First-principles data

According to r2SCAN ΔSCF on r2SCAN+rVV10 geometries, a surface Mo atom (bonded to 10 Mo, and to C and W of the adsorbate; level with the adsorbate-free surface's top heavy atom) beside the adsorbed product of the step W(CO)6 → W(CO)5* + CO* on pristine Mo(110) (adsorbate coverage of 0.89 per nm²) (remark: its lab check passed, but had no case like this; the product may have lower forms) has a binding energy of the Mo 3d5/2 photoemission line (zero at the Fermi level, calibrated using one measured line) of 227.69 eV, a Mo 3d5/2 chemical shift referenced to the substrate's own Mo 3d5/2 line of -0.20 eV, a Mo 3d5/2 CLS in the initial-state approximation, relative to the substrate peak of -0.19 eV and a Mo 3d5/2 core-level shift from the substrate line (final-state part only) of -0.01 eV.